First-principles data

trigonal ZrP₂O₆F₂ (space group P3̄m1, no. 164) by vdW-DF2 (remark: doubtful: it relaxed to a cell whose proportions differ from the given one's by over 8%) => volume 13.7 Å³ per atom
tetragonal Ca₂Cu₃ZnGa₄ (space group P4̄m2, no. 115), neutral vacant Ga site (Va_Ga) (site 1 of 3), 30-atom cell, from the pure elements by HSE06 (remark: doubtful: it includes the strain energy of another functional's geometry) => formation energy 1.27 eV
B19 WIr (space group Pmma, no. 51), (001) slab, 19.2 Å film by r2SCAN => computed band gap 0.00 eV
monoclinic AsSe₂ (space group C2, no. 5), nanosheet, 1 layer by HSE06+D3 => computed band gap 2.63 eV
tetragonal Sr₂Au₄ZnAl₃ (space group P4̄m2, no. 115), Ag substitutional on Au (Ag_Au) (site 2 of 3), 25% Ag by r2SCAN+SOC => density of states within about 0.4 eV of the Fermi level 0.473 states/eV per atom
monoclinic ScAlO₃ (space group P2₁/m, no. 11), (010) slab, 9.7 Å film by PBEsol => ionization energy 5.48 eV
CuIrS2 (space group P2/m), (100) surface, 5.9 Å film by MVS => electron affinity 3.04 eV
K2VBr6, (111) film, about 12 Å thick (on the ordered crystal's own axes) by r2SCAN (remark: doubtful: the average over energy may be far from the value at the Fermi level itself, and can even change the other way) => density of states within about 0.2 eV of the Fermi level 0.521 states/eV per atom
tetragonal Zr₄Ti₃Mn₅V₄ (space group I4mm, no. 107) by N12 (remark: doubtful: it includes the strain energy of another functional's geometry) => formation energy 0.00 eV per atom
tetragonal MgC₂ (space group P4₂/mnm, no. 136), Ru substitutional on Mg (Ru_Mg), 25% Ru by MGGAC (remark: doubtful: the moment doesn't fit the electron count, so bands are partly filled on this k-mesh) => net spin moment of the cell 0.800 μB, largest spin moment on one atom 0.807 μB
R-Nb₂O₅, (010) slab, 5.7 Å film by r2SCAN => surface energy 0.75 J/m²
orthorhombic BaSbO₂Cl (space group Cmcm, no. 63), (100) slab, 5.8 Å film by sX-LDA => ionization energy 6.82 eV